Calculated properties

WAl in Cmmm | revTPSS | DOS within ~0.2 eV of EF 0.444 states/eV per atom | mean Fermi velocity ⟨vF⟩ 7.009 10⁵ m/s